Compound & Space group & Case & Functional & Remark & ²⁹Si a_iso [MHz] & Anisotropic ²⁹Si hyperfine constant b (A∥ = a + 2b) [MHz] \\
\hline
silicon & - & Au_{Si}–In_{Si} complex, charge 0, spin 1, about C3v symmetry, nucleus: Si with 4 Si at 2.34 to 2.36 Å, 3.93 Å from the atom with the most spin, mean of 6 alike & PBEsol on HSE06 geometries & the ground state is unsure; the isotropic part lacks core polarization & -3.41 & -1.66 \\
4H-silicon carbide & - & point defect Ir_{Si}, 4H polytype, charge 0, spin 1/2, on the hexagonal site of Si, about Cs symmetry, nucleus: Si with 4 C at 1.86 to 1.88 Å, 3.11 Å from the atom with the most spin, mean of 2 alike & r2SCAN on HSE06 geometries & the isotropic part lacks core polarization & -24.8 & -1.58 \\
hafnon (hafnium silicate) & - & point defect Sn_{Hf}, charge +1, spin 1/2, about C1 symmetry, nucleus: Si with 4 O at 1.61 to 1.66 Å, 2.94 Å from the atom with the most spin & DFT-HSE06 & the isotropic part lacks core polarization & 12.4 & -0.55 \\
zircon-type ZrSiO4 & - & V_{O}–V_{Si} complex, charge -1, spin 1/2, about C1 symmetry, nucleus: Si with 4 O at 1.62 to 1.63 Å, 3.74 Å from the atom with the most spin & DFT-HSE06 & this charge is never the stable one; the isotropic part lacks core polarization & -24.5 & -2.76 \\
beta-silicon nitride & #176 & point defect Ir_{i}, charge -2, spin 1/2, about C3h symmetry, nucleus: Si with 4 N at 1.78 to 1.86 Å and 1 Ir at 2.45 Å, 2.45 Å from the atom with the most spin, mean of 3 alike & r2SCAN on HSE06 geometries & this charge is never the stable one; the isotropic part lacks core polarization & -6.39 & -4.49 \\
disilicon dinitride oxide & #36 & Al_{Si}–Al_{Si} complex, charge 0, spin 1, about C1 symmetry, nucleus: Si with 1 O at 1.61 Å and 3 N at 1.67 to 1.77 Å, 3.38 Å from the atom with the most spin & DD-PBE0 on HSE06 geometries & the isotropic part lacks core polarization & 14.3 & 0.31 \\
zinc blende Si0.5Ge0.5 & - & point defect Ir_{Si}, an ordered alloy, charge 0, spin 1/2, about C3v symmetry, nucleus: Si with 4 Ge at 2.40 Å, 7.93 Å from the atom with the most spin, mean of 3 alike & PBEsol on HSE06 geometries & rough, as it's sensitive to the k-mesh; the isotropic part lacks core polarization & -3.30 & -1.24 \\